Sn3As4 in C2/m, No. 12; r2SCAN+rVV10; reflectivity for light of wavelength 450 nm: 55 %; reflectivity for light of wavelength 550 nm: 53 %; reflectivity for light of wavelength 633 nm: 57 %; reflectivity for light of wavelength 650 nm: 56 %
Rh3ZrMg2 in P4/mmm, No. 123; r2SCAN meta-GGA; reflectivity for light of wavelength 450 nm: 46 %; reflectivity for light of wavelength 550 nm: 49 %; reflectivity for light of wavelength 633 nm: 55 %; reflectivity for light of wavelength 650 nm: 56 %